At the rSCAN level, Ba<sub>2</sub>La<sub>2</sub>MnO<sub>6</sub> in I4/mmm, No. 139 shows a largest spin moment on one atom of 3.935 μB.

When NaCrSe2 (R-3m) is measured, the ordered moment is 2.3 μB (for Cr, neutron diffraction). At the revPBE level, NaCrSe<sub>2</sub> in R-3m, No. 166 shows a largest spin moment on one atom of 2.846 μB.

At the DFT (r2SCAN) level, Na2Cr3SbO8 in R-3m shows a largest spin moment on one atom of 2.930 μB.

At the PBE+U level, Mg2CoBiO6 in Cmcm shows a largest spin moment on one atom of 2.390 μB.